NaAuC2 (space group P4/mmm), (110) surface, 10.5 Å film by PBEsol -> ionization potential 5.46 eV